Computed values

According to binary-encounter-Bethe (BEB) theory on G0W0 levels//ωB97X-D3(BJ), gaseous MnO(OH)2 (name: dihydroxooxomanganese) (remark: not checked against measurements) has a total electron-impact ionization cross section at 100 eV of 9.11 Å², a total electron-impact ionization cross section at 200 eV of 8.09 Å², a total electron-impact ionization cross section at 500 eV of 5.24 Å² and a total electron-impact ionization cross section at 1000 eV of 3.32 Å².
According to binary-encounter-Bethe (BEB) theory on G0W0 levels//ωB97X-D3(BJ), gaseous TaO2H (name: hydridodioxotantalum) (remark: not checked against measurements) has a total electron-impact ionization cross section at 100 eV of 8.55 Å², a total electron-impact ionization cross section at 200 eV of 7.09 Å², a total electron-impact ionization cross section at 500 eV of 4.33 Å² and a total electron-impact ionization cross section at 1000 eV of 2.67 Å².